Computed values

- strontium bismuth indium sulfide Sr₂BiInS₅ (space group Cmc2₁): r2SCAN+rVV10 density 4.88 g/cm³, energy above competing phases -1 meV/atom, cohesive energy 4.19 eV/atom
- scandium titanium silicide Sc₂Ti₃Si₄ (space group Pnma): DFT-LDA volume 16 Å³ per atom